Computed values

rock-salt InTe (100)/hexagonal LiO (10-12) contact
functional: r2SCAN+rVV10 with HSE06 band edges
remark: this method failed a lab check: a barrier's change between two metals on one substrate
electron Schottky barrier: 1.59 eV
hole Schottky barrier: 2.77 eV

amorphous Ta1O1.52N0.65 on Si3Ge
functional: r2SCAN with hybrid band edges
remark: a learned potential made the glass; this method failed its lab check
CBO (Ta1O1.52N0.65 relative to Si3Ge): 0.237 eV
VBO (hole barrier): 2.66 eV

C15 YRh2 (111)/orthorhombic TcP3 (100) contact
functional: r2SCAN+rVV10 with HSE06 band edges
remark: this method failed a lab check: a barrier's change between two metals on one substrate
electron Schottky barrier: 0.33 eV
hole Schottky barrier: 0.62 eV

h-BN monolayer/NbC (100)
functional: r2SCAN+rVV10 with HSE06 band edges
electron Schottky barrier: 2.144 eV
hole Schottky barrier: 3.477 eV

cubic ZrN (100)/trigonal SnS2 (0001) contact
functional: r2SCAN+rVV10 with HSE06 band edges
remark: this method failed a lab check: a barrier's change between two metals on one substrate
electron Schottky barrier: 0.28 eV
hole Schottky barrier: 2.00 eV

LaC2 on InGaAs2(001)
functional: r2SCAN with HSE06 band edges
remark: this method failed its lab check
electron Schottky barrier: -0.59 eV
hole Schottky barrier: 1.11 eV

W (110) in contact with zircon-type ScPO4 (100)
functional: r2SCAN+rVV10 with HSE06 band edges
electron Schottky barrier: 2.07 eV

Sc3CoC4/CdTe (001)
functional: r2SCAN with HSE06 band edges
remark: this method failed its lab check
electron Schottky barrier: 0.20 eV
hole Schottky barrier: 1.04 eV

Sc5Pb3/Cd2SeTe (110)
functional: r2SCAN with HSE06 band edges
remark: this method failed its lab check
electron Schottky barrier: -0.50 eV
hole Schottky barrier: 1.60 eV

cubic MgPd (111)/trigonal InSiTe3 (0001) contact
functional: r2SCAN+rVV10 with HSE06 band edges
remark: this method failed a lab check: a barrier's change between two metals on one substrate
electron Schottky barrier: 0.11 eV
hole Schottky barrier: 0.76 eV

Pd(111) on Ta3N5(011) (pseudobrookite structure)
functional: r2SCAN+rVV10 with HSE06 band edges
electron Schottky barrier: 0.53 eV

Cr3Si on Si(001), with segregated La
functional: r2SCAN with HSE06 band edges
remark: this method failed its lab check
electron Schottky barrier: 0.38 eV
hole Schottky barrier: 0.74 eV

Ga/InAs (001)
functional: r2SCAN with HSE06 band edges
remark: this method failed a lab check: a barrier's change between two contacts on one III–V crystal; this method failed a lab check: a barrier's change between two nitrides or other such compounds on Si or Ge
electron Schottky barrier: -0.31 eV
hole Schottky barrier: 0.56 eV

tetragonal MoO2 (100)/rhombohedral PrAlO3 (10-14) contact
functional: r2SCAN+rVV10 with HSE06 band edges
remark: this method failed a lab check: a barrier's change between two metals on one substrate; 4f levels left out
electron Schottky barrier: 2.06 eV
hole Schottky barrier: 3.39 eV

Al (001) in contact with paratellurite-type TeO2 (101)
functional: r2SCAN+rVV10 with HSE06 band edges
remark: the interface didn't stay intact
electron Schottky barrier: 2.31 eV

MnPt3/c-BN (001)
functional: r2SCAN with HSE06 band edges
remark: this method failed its lab check
electron Schottky barrier: 3.03 eV
hole Schottky barrier: 2.75 eV

Ni2In3/Si (001)
functional: r2SCAN with HSE06 band edges
remark: this method failed its lab check
electron Schottky barrier: 0.59 eV
hole Schottky barrier: 0.53 eV

orthorhombic SrNbO3 (100)/orthorhombic P (010) contact
functional: r2SCAN+rVV10 with HSE06 band edges
remark: this method failed a lab check: a barrier's change between two metals on one substrate
electron Schottky barrier: 0.11 eV
hole Schottky barrier: 0.29 eV

body-centered tetragonal In (110)/c-BN (110) contact
functional: r2SCAN+rVV10 with HSE06 band edges
remark: this method failed a lab check: a barrier's change between two metals on one substrate
electron Schottky barrier: 2.51 eV
hole Schottky barrier: 3.28 eV

HfRh3 on SiGe(110)
functional: r2SCAN with HSE06 band edges
remark: this method failed its lab check
electron Schottky barrier: 0.72 eV
hole Schottky barrier: 0.31 eV

HfSi on Si(001)
functional: r2SCAN with HSE06 band edges
remark: this method failed its lab check
electron Schottky barrier: 0.42 eV
hole Schottky barrier: 0.70 eV
experimental value: HfSi on Si: Schottky barrier for electrons 0.53 eV (n-type Si)

tetragonal NbTe4 (100)/rhombohedral Sr2NBr (0001) contact
functional: r2SCAN+rVV10 with HSE06 band edges
remark: this method failed a lab check: a barrier's change between two metals on one substrate
electron Schottky barrier: 1.77 eV
hole Schottky barrier: 1.11 eV

ScRe2/α-Ga2O3 (0001)
functional: r2SCAN with HSE06 band edges
remark: this method failed its lab check
electron Schottky barrier: 0.39 eV
hole Schottky barrier: 4.23 eV

δ-NbN (100)/cubic C (100) contact
functional: r2SCAN+rVV10 with HSE06 band edges
remark: this method failed a lab check: a barrier's change between two metals on one substrate
electron Schottky barrier: 4.48 eV
hole Schottky barrier: 0.82 eV

LaOs2/4H-SiC (0001)
functional: r2SCAN with HSE06 band edges
remark: this method failed its lab check
electron Schottky barrier: 0.81 eV
hole Schottky barrier: 2.32 eV

Ta3B4/O-terminated diamond (001)
functional: r2SCAN with HSE06 band edges
remark: this method failed its lab check
electron Schottky barrier: 3.54 eV
hole Schottky barrier: 1.75 eV

tetragonal Mn2Au (110)/rhombohedral Al2O3 (0001) contact
functional: r2SCAN+rVV10 with HSE06 band edges
remark: this method failed a lab check: a barrier's change between two metals on one substrate
electron Schottky barrier: 4.41 eV
hole Schottky barrier: 3.79 eV

B2 PrMg (100)/cubic TiNiSn (100) contact
functional: r2SCAN+rVV10 with HSE06 band edges
remark: this method failed a lab check: a barrier's change between two metals on one substrate; 4f levels left out
electron Schottky barrier: -0.01 eV
hole Schottky barrier: 0.61 eV

NbC/ZnO (10-10)
functional: r2SCAN with HSE06 band edges
remark: this method failed its lab check
electron Schottky barrier: 0.33 eV
hole Schottky barrier: 2.17 eV

tetragonal Pd4S (001)/TiSi2-type RuAl2 (101) contact
functional: r2SCAN+rVV10 with HSE06 band edges
remark: this method failed a lab check: a barrier's change between two metals on one substrate
electron Schottky barrier: 0.82 eV
hole Schottky barrier: -0.23 eV

GaN covered by Nd0.7Al0.3O1.5
functional: r2SCAN with hybrid band edges
remark: a learned potential made the glass; this method failed a lab check: barrier for electrons; 4f levels left out
CBO (Nd0.7Al0.3O1.5 relative to GaN): 1.661 eV

SnS monolayer/PtTe
functional: r2SCAN+rVV10 with HSE06 band edges
remark: this method failed a lab check: a barrier's change between two contacts, against spectra
electron Schottky barrier: 1.466 eV
hole Schottky barrier: 0.672 eV